First-principles data

At the GGA-PBEsol level, Ni_Pt (next to 2 Cu and 10 Pt) in Pt8Cu (I4/mmm) (doped with 6.25% nickel) shows a unit-cell parameter a of 8.187 angstrom, a unit-cell edge length c of 3.876 angstrom, an average nearest-neighbor distance at the 12-coordinate dopant site of 2.696 angstrom and a relative change in volume per atom of -1.575 %. At the AM05 level, a neutral Ca vacancy (site 1 of 4) in Ca4AuAgN2 (Pm) (32-atom cell, from the pure elements) (remark: doubtful: it includes the strain energy of another functional's geometry) shows an E_f of 3.96 eV. According to r2SCAN-L, Fe2Rh2Pt5 (Fmmm) has a net magnetic moment μ of 1.01 μB per atom. According to r2SCAN+rVV10+SOC, the (100) face of HfRuPtSi2 (I-4m2) (film thickness 7.9 Å) has a workfunction of 4.81 eV.